DFT results

With DD-PBE0 on HSE06 geometries, we obtain for a hafnium atom occupying a zirconium lattice site adjacent to a carbon atom occupying an oxygen lattice site (Hf_Zr–C_O) in m-zirconia (charge +1, spin 1/2, on the O site with 3 Zr at a mean 2.09 Å, about C1 symmetry, nucleus: Zr with 7 O at 2.07 to 2.25 Å, 3.06 Å from the atom with the most spin) (remark: the isotropic part is numerically unsure by about 3 MHz; the isotropic part lacks core polarization) an isotropic ⁹¹Zr hyperfine coupling a of -5.51 MHz.
With PBEsol on HSE06 geometries, we obtain for a tungsten atom occupying a hafnium lattice site adjacent to a gallium atom occupying a hafnium lattice site (W_Hf–Ga_Hf) in ordered Hf0.5Zr0.5O2 (Pc) (polar orthorhombic phase, Hf and Zr in alternate (001) planes, charge -2, spin 3/2, about C1 symmetry, nucleus: Zr with 7 O at 2.04 to 2.25 Å, 3.43 Å from the atom with the most spin) (remark: hardly checked against measurements for such a metal; the isotropic part is numerically unsure by about 3 MHz; the isotropic part lacks core polarization) an isotropic ⁹¹Zr hyperfine coupling a of -6.34 MHz.